Calculated properties

1. C18H10ClN3O3 (No. 2): DFT-HSE06 calculated bandgap energy 3.63 eV
2. TbNd2Rb3Te6 (No. 12): DFT-HSE06 (remark: 4f levels left out) calculated bandgap energy 1.91 eV
3. Tb2Ru2O7 (Fd-3m): DFT-HSE06 (remark: 4f levels left out) calculated bandgap energy 1.57 eV
4. VNaIO6 (No. 149): DFT-HSE06 calculated bandgap energy 2.80 eV
5. ThSbSe (P4/nmm): r²SCAN+rVV10 calculated bandgap energy 0.00 eV
6. Fr2SeO3 (No. 164): DFT-HSE06 calculated bandgap energy 5.34 eV
7. TiInF6 (No. 2): DFT-HSE06 calculated bandgap energy 3.07 eV
8. CoCuSiS4 (No. 74): DFT-HSE06 calculated bandgap energy 1.44 eV
9. Y2MgAu3 (P-3m1): DFT-r2SCAN calculated bandgap energy 0.00 eV
10. SrK2GeCl6 (No. 146): DFT-HSE06 calculated bandgap energy 4.93 eV
11. C24H42As2Br2Pd (No. 2): DFT-HSE06 calculated bandgap energy 3.26 eV
12. GaBiLi4O6 (No. 5): DFT-HSE06 calculated bandgap energy 3.76 eV